| crystal | space group | system | method | remark | result |
|---|---|---|---|---|---|
| (0001) surface of β-Si3N4 terminated by NH2 (6.0 nm⁻²) and NH (6.0 nm⁻²) | - | etch step (*N)2(*NH)Ge(NH2) + HF(g) + H2O(g) → (*N)2(*NH)GeF + H2O(g) + NH3(g) (HF replacing NH2, with H2O as the proton's relay; Ge in place of the reacting Si atom), A_cell = 1.50 nm² | r2SCAN+rVV10 | - | new Ge-F bond length in the product 1.76 angstrom |
| perovskite compound SrHfO3 | - | (111) film at 0% biaxial strain, space group Pnma, pseudocubic axes a ≤ b ≤ c, single domain at 0 K and fixed strain | DFT (LDA) | not checked against measurements | lowest principal value of the static dielectric constant κ 26.2; intermediate principal component of the diagonalized static dielectric tensor 28.9; largest principal static dielectric constant 29.4 |
| 5-layer stack of MoS2 in AbA BaB CbC BaB AbA stacking | - | anion positions in capital letters, lowest atomic plane first | HSE06 on r2SCAN+rVV10 geometries | not checked against measurements | calculated bandgap 1.5 eV |
| bare Ir(111) | - | Mo atom (bonded to 2 O and 2 Cl, and to 2 Ir of the surface) of intact adsorbed MoO2Cl2, coverage 0.98 per nm² | PBEsol ΔSCF on r2SCAN+rVV10 geometries | its lab check passed, but had no case like this; partly dissociated, with a bond stretched by over 18%; its calibration, in a metal, may not carry over; at best metastable, as a reacted form is lower; less sure for a transition metal in a compound | BE(Mo 3d5/2) relative to the Fermi edge with single-line experimental calibration 229.39 eV |
| clean (100) surface of TiN | - | reaction [C4H9S]* + Mo(PhEt)2 → [C4H9S]Mo(PhEt)* + PhEt (Mo(PhEt)2 = bis(ethylbenzene)molybdenum) at a full inhibitor layer of butanethiol (bound by BuSH → C4H9S* + ½ H2; 5.6 per nm²), 1.78 nm² slab cell, gas phase at 10 Pa | transition-state theory on optB88-vdW//r2SCAN+rVV10 | not checked against measurements; a structure isn't fully relaxed; from a constrained structure, not a true saddle; its electronic state is in doubt; the final products' energy is unknown; the reference layer relaxed to a lower form; with estimated vibrations | log10(net TOF / s⁻¹) at 150 °C, without competing reactions -66.7; log10(net TOF / s⁻¹) at 250 °C, without competing reactions -54.3; log10(net TOF / s⁻¹) at 350 °C, without competing reactions -45.8 |
| am-InGaZnO4 | - | O atom (bonded to 1 In, 1 Ga and 1 Zn; 3.39 Å from the defect) at interstitial H (charge -1; as a hydroxyl; nearest metals In at 2.6 Å, Zn at 2.6 Å, Ga at 2.7 Å, In at 2.7 Å and In at 2.7 Å) | LAK on r2SCAN geometries | such values missed their lab check; a learned potential made the glass; metals trap two of the electrons, and in HSE06 such forms are almost never as stable as charge +1 | oxygen-17 quadrupolar coupling C_Q 4.68 MHz |
| gaseous Ta(NEt)Br3⁺ | - | doublet, cation of: tribromo(ethylimido)tantalum | ωB97X-D3(BJ) | - | minimum Hirshfeld spin population on any Br atom 0.00; highest bromine atomic spin population (Hirshfeld) 0.09 |
| H-occupied O vacancy in amorphous In-Zn oxide with In:Zn = 1:5 | - | 0 charge state, H–Zn bond lengths 1.69 Å and 1.76 Å, shortest H···O distance 2.41 Å | DFT-r2SCAN | a learned potential made the glass | Bader net charge on hydrogen -0.45 e |
| *SiH3CH2CHCH2 → *SiH2CH2CHCH2 + *H on the Ni/Si-terminated NiSi(111) facet | - | - | harmonic transition-state theory on RPBE//rev-vdW-DF2 | - | log10 k_fwd (s⁻¹) at 200 °C 7.5; log10 k_fwd (s⁻¹) at 300 °C 8.2; log10 k_fwd (s⁻¹) at 400 °C 8.7; log10(k_rev/s⁻¹) at 300 °C, per site at unit coverages 2.0; log10 of the probability of reaction per surface impingement from the gas at 300 °C -4.3 |
| gas-phase reaction Al(CH3CH(CH2)CH3)2I → Al(CH3CH(CH2)CH3)(CH3)I + CH3CHCH2 | - | - | transition-state theory on PBE0-D3(BJ) with Lindemann falloff | the same calculation in ωB97M-V missed its lab check on main-group rates | base-10 logarithm of the reaction rate constant in s⁻¹ at 300 °C in N2 at 100 Pa -0.1 |
| tetragonal P42/nmc Hf0.5Zr0.5O2 with Gd substituting 3.12% of the cation sites and F substituting 1.56% of the anion sites | - | zero stress, one Zr16Hf15GdO63F special quasirandom structure (SQS) | DFT-PBEsol | the same calculation in r2SCAN+rVV10 missed its lab check | energy difference from the polar Pca2_1 phase, E − E(Pca2_1) 48.7 meV per formula unit |
| Si2Ti | Fddd | randomly distributed Si vacancies, concentration 18% on the silicon sublattice, 11.9 per 100 sites overall | DFT-PBEsol | the lattice partly rebuilt itself on relaxing; a cell changed shape, which a film might not allow; not fully relaxed | d_min(Ti–Ti) 2.46 angstrom; minimum Ti–Si nearest-neighbor distance 2.39 angstrom; d_min(Si–Si) 2.28 angstrom |
| AlN | P63mc | recoiling N atom, wurtzite structure, bonded to 4 Al, 192-atom cell at 0 K, kicked about 3° off the line of one of its bonds, away from that neighbour, 68° from pointing at a bonded neighbour, 106° from the c axis, on a line that passes 1.4 Å from the N atom 4.1 Å ahead | r2SCAN molecular dynamics | not checked against measurements; from the kinematics of one head-on collision with a free atom | minimum xenon ion kinetic energy to reach the recoil threshold for any stable defect 62.0 eV; knock-on threshold Eth (incident electron energy, any stable defect) 123 keV |
| a free-standing (101) film of 3 cation layers cut from polar orthorhombic (Pca21) HfO2 | - | polar axis c, bare, faces named by its polarization as cut | r2SCAN+rVV10 | not checked against measurements; the film left that phase as it relaxed, and what it became depends on the search | ⟨d_bond⟩ in cation layer 1 from the P+ face 2.051 angstrom; ⟨d_bond⟩ in cation layer 2 from the P+ face 2.081 angstrom; ⟨d_bond⟩ in cation layer 3 from the P+ face 2.051 angstrom |
| bare Ru(0001) | - | reaction [C4H7O]* + HfCp(NMe2)3 → NMe2* + [C4H7O]Hf(C5H5)(NMe2)2* (HfCp(NMe2)3 = (cyclopentadienyl)tris(dimethylamido)hafnium) at a full inhibitor layer of butanal (bound by butanal → C4H7O* + ½ H2; 3.8 per nm²), less one molecule per cell,, 1.57 nm² cell, gas at 10 Pa | transition-state theory on optB88-vdW//r2SCAN+rVV10 | not checked against measurements; from a constrained structure, not a true saddle; the product can fall back, so it assumes a further step that takes 1 s; with estimated vibrations | log10(net TOF / s⁻¹) at 150 °C, without competing reactions -5.9; log10(net TOF / s⁻¹) at 250 °C, without competing reactions -6.2; log10(net TOF / s⁻¹) at 350 °C, without competing reactions -7.6 |
| A15 AlMo3 | Pm-3n | - | r2SCAN + SOC + Boltzmann transport | the same calculation in r2SCAN missed its lab check | phonon-limited electron mean free path at 295 K, calculated as ρλ divided by the phonon-limited resistivity 6.67 nm; current-weighted electron mean free path at 295 K 7.19 nm |
| Al3Ni5 | Cmmm | Cl_Ni center, Ni(4e) site, setting with a < b | LAK + defect scattering theory | not checked against measurements | average residual resistivity per at.% over crystal directions, dilute limit 45.7 μΩ cm per at.% |
| polar orthorhombic Hf0.5Zr0.5O2 (space group 29) with cation-site Cd at 3.12% and compensating O vacancies on 1.56% of the O sublattice | - | zero stress, one Zr16Hf15CdO63 special quasirandom structure (SQS) | DFT-HSE06 | not checked against measurements | mean electronic dielectric constant 4.53 |
| amorphous SiO2 with an areal OH density of 4.1 groups/nm² | - | reaction O-SiMe(OMe)2* + H2O → O-SiMe(OH)(OMe)* + MeOH (co-reactant's ligand exchange; following O-H* + SiMe(OMe)3 → O-SiMe(OMe)2* + MeOH; the grafted Si is bonded to one O of the surface), in-plane supercell area 1.45 nm² | transition-state theory on rev-vdW-DF2//r2SCAN+rVV10 | r2SCAN+rVV10 missed its lab check on barriers; one patch of a glass that a learned potential made | log10(k/s⁻¹) from the adsorbed state at 300 °C 2.2; log10(k/s⁻¹) from the adsorbed state at 400 °C 3.5 |
| gaseous SiFBrI2 | - | name: bromofluorodiiodosilane | binary-encounter-Bethe (BEB) theory on Hartree-Fock orbitals with an ωB97M-V threshold | not checked against measurements | total electron ionization cross section at 70 eV 16.5 Å²; total electron ionization cross section at 100 eV 15.4 Å²; total electron ionization cross section at 200 eV 11.6 Å²; total electron ionization cross section at 500 eV 6.59 Å²; total electron ionization cross section at 1000 eV 3.94 Å² |
| bare monoclinic WO3(001) | - | ordered monolayer of the phosphonic acid C2H7O3P (R-PO(OH)2 → RPO3H* + H*, R = ethyl, H* on a surface anion), 1.84 molecules per nm², 1 per cell | rev-vdW-DF2 | not checked against measurements; protons moved, so the layer isn't quite the equation's product | energy change per molecule on reaction of the gas with the uncoated surface (negative if energy is released) -2.12 eV; area-normalized reaction energy with respect to the uncoated substrate and the vapor (negative values favorable) -3.9 eV/nm² |
| gas-phase reaction GeMe3(dmp) → GeMe3 + dmp | - | dmp: 3-dimethylaminopropyl | r2SCAN-D4//PBE0-D3(BJ) | not checked against measurements | ΔH_diss(298 K) of the bond 295.5 kJ mol⁻¹ |
| the reaction BOC(CH3)(CHC(CH3)(O))* → acac* + B* on Cu(111) | - | acac: acetylacetonate | rev-vdW-DF2 | this method missed its lab check | activation energy from the adsorbed reactant 2.06 eV |
| gaseous GeCl3(StBu)⁻ | - | doublet, anion of: (tert-butanethiolato)trichlorogermane | ωB97X-D3(BJ) | - | shortest Ge–Cl bond length (central atom to ligand) 2.228 angstrom; maximum Ge–Cl distance (central atom to ligand) 2.404 angstrom; distance between the germanium and sulfur atoms 2.258 angstrom; smallest Cl–Ge–Cl bond angle 98 degrees; largest chlorine–germanium–chlorine bond angle 149 degrees; smallest ∠(Cl–Ge–S) 92 degrees |